Calculated properties

- reaction Ir(C2H4)2(Cp)* → Ir(C2H4)(Cp)* + C2H4* on Ir(211) precovered with 7.7 NH per nm², surface cell area 1.82 nm²: r²SCAN+rVV10//rev-vdW-DF2 (remark: the same calculation in rev-vdW-DF2 missed its lab check on clean surfaces' barriers; the barrier may be too high, as the path starts above the reactants' lowest state; the clean surface was searched harder than the layer; DFT didn't follow the whole path; the clean surface's value is doubtful) coverage-induced shift of the transition-state energy from its clean-surface value, both relative to the gas phase 4.33 eV
- CH$_{3}$CH(CH$_{3}$)OH(ads) → CH$_{3}$CH(CH$_{3}$)O(ads) + H(ads) on Ru(0001) at a PhEt precoverage of 1.3 nm⁻², 1.59 nm² cell, PhEt: ethylbenzene: r²SCAN+rVV10//rev-vdW-DF2 (remark: the same calculation in rev-vdW-DF2 missed its lab check on clean surfaces' barriers; the clean surface's cell may differ in width) coverage-induced shift of the transition-state energy from its clean-surface value, both relative to the gas phase 0.01 eV
- reaction Rh(Me-amd)(CO)2* → Rh(CO)2* + Me-amd* on Rh(111) precovered with 5.7 NH per nm², 1.57 nm² cell, Me-amd: N,N'-dimethylacetamidinate: rev-vdW-DF2 (remark: this method missed its lab check on clean surfaces' barriers; the barrier may be too high, as the path starts above the reactants' lowest state; it binds differently on the clean surface) coverage-induced shift of the transition-state energy from its clean-surface value, both relative to the gas phase 1.42 eV
- the reaction Mo(CH2CHCH2)Cp(CO)2* + O* → MoCp(CO)2* + CH2CH(CH2)O* on Mo(321) precovered with 10.8 O per nm², 1.67 nm² cell: rev-vdW-DF2 (remark: this method missed its lab check on clean surfaces' barriers; the barrier may be far too high, as the path may not begin at the reactant's lowest pose; the surface itself rearranges; the program warned about an electronic state; the layer rearranges into a higher form than its reference, and a lower one may exist; the path's real top is probably higher; the clean surface's value is doubtful; the clean surface was searched harder than the layer; only an estimate, as no saddle converged; it binds differently on the clean surface; the clean surface's cell may differ in width; further bonds break past the saddle) coverage-induced shift of the transition-state energy from its clean-surface value, both relative to the gas phase 8.16 eV